Within ωB97M-V/SMD//B3LYP-D4 with no outer waters, [Ce(C$_{7}$H$_{3}$NO$_{4}$)(H$_{2}$O)$_{6}$]⁺ in aqueous solution (capped square antiprismatic, doublet, ligand bound by 2 carboxyl O and 1 ring N; ligand, in any protonation state: dipicolinate) is found to have a Ce IAO atomic charge of 1.39 e, an intrinsic atomic orbital charge on the dipicolinate ligand of -1.29 e, an average intrinsic atomic orbital (IAO) charge per coordinated water molecule of 0.15 e, an IAO charge on the most positive H of 0.426 e and a Ce spin population of 1.01.